{"formula": "HfPtSi", "sg": "Pnma", "case": "(010) surface, 7.7 Å film", "xc": "DFT (PBEsol)", "mean nearest-neighbor separation [Å]": 2.514, "slab thickness between the outermost nuclei [Å]": 6.231, "shortest interatomic contact [Å]": 2.359}
{"formula": "PdPtSi2", "sg": "#31", "xc": "PET-OMAD-S (machine-learned potential)", "frequency of the lowest Γ-point optical mode (negative values denote imaginary frequencies) [cm-1]": 58.55}
{"formula": "MoTiN2", "sg": "#187", "case": "substitutional Bi on the Ti site, sublattice concentration 1/9", "xc": "DFT (PBE)", "remark": "doubtful: it includes the strain energy of another functional's geometry", "ΔE_sub [eV]": 7.18}
{"formula": "ordered Sn0.5Ge0.25Si0.25", "sg": "#156", "xc": "DFT (PBE)", "formation enthalpy [eV per atom]": 0.19}
{"formula": "AlTiSi", "sg": "#6", "xc": "DFT (r2SCAN)", "atomic volume [Å³/atom]": 15.0}
{"formula": "GaS", "case": "neutral missing S atom in a sheet, 36 atoms/cell", "xc": "vdW-DF2", "electron affinity (EA) [eV]": 4.95}
{"formula": "ordered Al0.5Ga0.5N", "sg": "#123", "xc": "DFT-LDA", "atomic volume [Å³/atom]": 8.7}
{"formula": "ordered Sn0.5Ge0.5Se", "case": "nanosheet", "xc": "PBE+rVV10L", "calculated band gap [eV]": 1.05}
{"formula": "Lu2Si4TaNbO16", "sg": "#115", "xc": "DFT (r2SCAN)", "hole effective mass mh* harmonically averaged over directions [m_e]": 2.453}
{"formula": "BaAsBr", "sg": "Cc", "case": "(010) surface, 9.8 Å film", "xc": "hybrid DFT (HSE06)", "remark": "doubtful: the cells may differ in a second way, such as a distortion that only some of them made, so their differences needn't come from the stated change", "calculated lowest direct bandgap [eV]": 0.926}
{"formula": "PbFCl-type YOCl (100) surface", "case": "film 7.8 angstroms in thickness", "xc": "DFT (PBE)", "specific surface energy [J/m^2]": 0.63}
{"formula": "GaInAsBi", "sg": "R3m", "case": "(11-20) surface, 8.9 Å film", "xc": "rSCAN", "electron affinity (EA) [eV]": 4.00}
{"formula": "gamma-CuCl (110) surface", "case": "film 11.5 angstroms in thickness", "xc": "SCAN", "remark": "doubtful: it includes the strain energy of another functional's geometry", "specific surface energy [J/m^2]": 0.02}
{"formula": "rock-salt ScS", "sg": "Fm-3m", "xc": "DFT-LDA", "electronic DOS in a window of about ±0.2 eV centered on the Fermi energy [states/eV per atom]": 0.509, "average band velocity magnitude at EF [10⁵ m/s]": 7.459}
{"formula": "WMoSi4", "sg": "C2/m", "xc": "revPBE", "electronic DOS in a window of about ±0.4 eV centered on the Fermi energy [states/eV per atom]": 0.119}
{"formula": "Se3S", "sg": "Im-3m", "xc": "PET-OMat-S (machine-learned potential)", "remark": "doubtful: the cell and its end members may not have kept one structure", "ΔE_mix vs. Pm-3m Se and Pm-3m S [meV atom⁻¹]": 16.02}